Calculated properties

V_O defect in amorphous In-Ga-Zn oxide, In/Ga/Zn = 2/1/1 (sample #4 (171 atoms), Fermi level at the CBM, relative to ½O2) was studied in DFT-r2SCAN (remark: a learned potential made the glass; not checked against measurements), where its defect formation energy at the lowest-energy site, q = 0 equals 2.73 eV. Within HSE06 (relaxed in HSE06), interstitial hydrogen in amorphous gallium zinc oxide (Ga:Zn = 1:2) (sample #5 (156 atoms), Fermi level at the CBM, relative to ½H2) (remark: a learned potential made the glass; not checked against measurements; includes a lasting rearrangement of the glass) is found to have a formation energy of a hydroxyl with two nearby trapped electrons at the most stable site in charge state -1 of -0.48 eV. Within DFT-HSE06, interstitial H in amorphous InGaZnO4 (cooled at 270 K/ps) (168-atom sample no. 3, Fermi level at the conduction band minimum, against ½H2) (remark: a learned potential made the glass; not checked against measurements; includes a lasting rearrangement of the glass) is found to have a formation energy of a hydroxyl with two nearby trapped electrons at the most stable site in charge state -1 of 0.03 eV. Within DFT-r2SCAN, V_O defect in amorphous In-Ga oxide, In/Ga = 1/2 (sample #2 (180 atoms), Fermi level at the CBM, relative to ½O2) (remark: a learned potential made the glass; not checked against measurements; corrected for the glass's own relaxation) is found to have a defect formation energy at the lowest-energy site, q = +2 of 2.44 eV. Within HISS, interstitial hydrogen in amorphous indium zinc oxide (In:Zn = 2:1) (sample #8 (168 atoms), Fermi level at the CBM, relative to ½H2) (remark: a learned potential made the glass; not checked against measurements; corrected for the glass's own relaxation) is found to have a defect formation energy at the lowest-energy site, q = +1 of -1.33 eV. Within DD-PBE0, interstitial hydrogen in amorphous indium tungsten oxide (In:W = 14:1) (sample #1 (156 atoms), Fermi level at the CBM, relative to ½H2) (remark: a learned potential made the glass; not checked against measurements) is found to have a defect formation energy at the lowest-energy site, q = +1 of -1.27 eV and a formation energy of the charge -1 defect at its most stable site, with only hydrides counted in the -1 state of 0.87 eV. Within DFT-r2SCAN, interstitial hydrogen in amorphous indium zinc oxide (In:Zn = 1:1) (sample #3 (162 atoms), Fermi level at the CBM, relative to ½H2) (remark: a learned potential made the glass; not checked against measurements; the trap may ionise in a larger cell; includes a lasting rearrangement of the glass) is found to have a formation energy of a hydroxyl with two nearby trapped electrons at the most stable site in charge state -1 of 1.05 eV. Within DFT-r2SCAN, V_O defect in amorphous In-Ga-Zn oxide, In/Ga/Zn = 1/1/4 (sample #5 (156 atoms), Fermi level at the CBM, relative to ½O2) (remark: a learned potential made the glass; not checked against measurements; corrected for the glass's own relaxation) is found to have a defect formation energy at the lowest-energy site, q = +2 of 2.07 eV. Within HSE06 (relaxed in HSE06), V_O defect in amorphous In-Ga-Zn oxide, In/Ga/Zn = 10/1/1 (averaged over samples, Fermi level at E_C, chemical potential from ½O2) (remark: a learned potential made the glass; not checked against measurements) is found to have a defect formation energy at the lowest-energy site, q = +2 of 1.21 eV and a defect formation energy at the lowest-energy site, q = 0 of 2.21 eV. interstitial hydrogen in amorphous gallium zinc oxide (Ga:Zn = 5:1) (sample #5 (174 atoms), Fermi level at the CBM, relative to ½H2) was studied in DFT-HSE06 (remark: a learned potential made the glass; not checked against measurements), where its defect formation energy at the lowest-energy site, q = +1 equals -0.16 eV, its formation energy of the charge -1 defect at its most stable site, with only hydrides counted in the -1 state equals 0.02 eV and its formation energy of a hydroxyl with two nearby trapped electrons at the most stable site in charge state -1 equals -0.16 eV. Within HSE06 (relaxed in HSE06), interstitial hydrogen in amorphous indium gallium oxide (In:Ga = 1:5) (sample #8 (180 atoms), Fermi level at the CBM, relative to ½H2) (remark: a learned potential made the glass; not checked against measurements) is found to have a defect formation energy at the lowest-energy site, q = +1 of -0.52 eV, a formation energy of the charge -1 defect at its most stable site, with only hydrides counted in the -1 state of 0.39 eV and a formation energy of a hydroxyl with two nearby trapped electrons at the most stable site in charge state -1 of -0.31 eV. V_O defect in amorphous In-Ga-Zn oxide, In/Ga/Zn = 5/1/3 (sample #1 (168 atoms), Fermi level at the CBM, relative to ½O2) was studied in HSE06 (relaxed in HSE06) (remark: a learned potential made the glass; not checked against measurements; corrected for the glass's own relaxation), where its defect formation energy at the lowest-energy site, q = +2 equals 1.48 eV and its defect formation energy at the lowest-energy site, q = 0 equals 2.24 eV.